| crystal | theory | remark | result |
|---|---|---|---|
| single W adatom on the Al(111) surface alloy with 25 at.% Mg in the outermost layer | transition-state theory on r²SCAN+rVV10 | not checked against measurements; the adatom is metastable, as it's lower once it enters or rearranges the surface; functionals disagree on its spin; the added element's arrangement is assumed; the prefactor is assumed, and may be tenfold off | rate per path of hopping in the easiest direction (25 °C) 2000 s⁻¹; rate per path of hopping in the easiest direction (100 °C) 200000 s⁻¹; rate per path of hopping in the easiest direction (250 °C) 4.2e+07 s⁻¹; rate per path of hopping in the easiest direction (400 °C) 8.7e+08 s⁻¹ |
| lone chlorine adatom on a hexagonal BN monolayer | transition-state theory on HSE06//r²SCAN+rVV10 with r²SCAN+rVV10's prefactor | the same calculation in r2SCAN+rVV10 missed its lab check on barriers | rate per path of hopping in the easiest direction (25 °C) 1e+08 s⁻¹; rate per path of hopping in the easiest direction (100 °C) 8e+08 s⁻¹; rate per path of hopping in the easiest direction (250 °C) 8.5e+09 s⁻¹; rate per path of hopping in the easiest direction (400 °C) 3.2e+10 s⁻¹ |
| a single In adatom on monolayer WSe2 | transition-state theory on PBEsol with r²SCAN+rVV10's prefactor | the same calculation in r2SCAN+rVV10 missed its lab check on barriers | rate per path of hopping in the easiest direction (25 °C) 1.1e+10 s⁻¹; rate per path of hopping in the easiest direction (100 °C) 2.7e+10 s⁻¹ |
| isolated Cl adatom on Mo(211) | transition-state theory on PBEsol with r²SCAN+rVV10's prefactor | the same calculation in r2SCAN+rVV10 missed its lab check on barriers | rate per path of hopping in the easiest direction (25 °C) 9500 s⁻¹; rate per path of hopping in the easiest direction (100 °C) 540000 s⁻¹; rate per path of hopping in the easiest direction (250 °C) 5.4e+07 s⁻¹; rate per path of hopping in the easiest direction (400 °C) 6.9e+08 s⁻¹ |
| isolated Sb adatom on Pt(111) | transition-state theory on RPBE with r²SCAN+rVV10's prefactor | the same calculation in r2SCAN+rVV10 missed its lab check on barriers | rate per path of hopping in the easiest direction (25 °C) 1.2e+08 s⁻¹; rate per path of hopping in the easiest direction (100 °C) 9e+08 s⁻¹; rate per path of hopping in the easiest direction (250 °C) 8.7e+09 s⁻¹; rate per path of hopping in the easiest direction (400 °C) 3.1e+10 s⁻¹ |
| isolated W atom adsorbed on Ta(110) covered by two pseudomorphic Nb overlayers | transition-state theory on r²SCAN+rVV10 | not checked against measurements; the added element's arrangement is assumed | rate per path of hopping in the easiest direction (25 °C) 3200 s⁻¹; rate per path of hopping in the easiest direction (100 °C) 180000 s⁻¹; rate per path of hopping in the easiest direction (250 °C) 1.7e+07 s⁻¹; rate per path of hopping in the easiest direction (400 °C) 2.2e+08 s⁻¹ |
| a single Al adatom on Ag(110) | transition-state theory on r²SCAN+rVV10 | this method missed its lab check on barriers | rate per path of hopping in the easiest direction (25 °C) 8.5e+08 s⁻¹; rate per path of hopping in the easiest direction (100 °C) 4.4e+09 s⁻¹; rate per path of hopping in the easiest direction (250 °C) 2.9e+10 s⁻¹; rate per path of hopping in the easiest direction (400 °C) 8.3e+10 s⁻¹ |
| individual Ti adatom on Cu(110) at +1.5% (tensile) in-plane biaxial strain | transition-state theory on PBEsol with r²SCAN+rVV10's prefactor | not checked against measurements; the adatom is metastable, as it's lower once it enters or rearranges the surface | rate per path of hopping in the easiest direction (25 °C) 1.8e+10 s⁻¹; rate per path of hopping in the easiest direction (100 °C) 4.9e+10 s⁻¹ |
| isolated Cu_ad on Co(0001) with a 1/4 ML C adlayer | transition-state theory on RPBE | not checked against measurements; the added element's arrangement is assumed; the prefactor is assumed, and may be tenfold off | rate per path of hopping in the easiest direction (25 °C) 89000 s⁻¹; rate per path of hopping in the easiest direction (100 °C) 4.2e+06 s⁻¹; rate per path of hopping in the easiest direction (250 °C) 3.7e+08 s⁻¹; rate per path of hopping in the easiest direction (400 °C) 4.7e+09 s⁻¹ |
| isolated Mn adatom on Re(0001) | transition-state theory on r²SCAN+rVV10 | this method missed its lab check on barriers | rate per path of hopping in the easiest direction (25 °C) 2.4e+10 s⁻¹; rate per path of hopping in the easiest direction (100 °C) 5.7e+10 s⁻¹ |
| individual Pt adatom on Au(111) at +3% (tensile) in-plane biaxial strain | transition-state theory on RPBE with r²SCAN+rVV10's prefactor | not checked against measurements | rate per path of hopping in the easiest direction (25 °C) 2.1e+09 s⁻¹; rate per path of hopping in the easiest direction (100 °C) 8.8e+09 s⁻¹; rate per path of hopping in the easiest direction (250 °C) 4.4e+10 s⁻¹; rate per path of hopping in the easiest direction (400 °C) 1.1e+11 s⁻¹ |
| isolated Ti adatom on Rh(110) | transition-state theory on PBEsol | the same calculation in r2SCAN+rVV10 missed its lab check on barriers; the adatom is metastable, as it's lower once it enters or rearranges the surface | rate per path of hopping in the easiest direction (25 °C) 5.6e+10 s⁻¹ |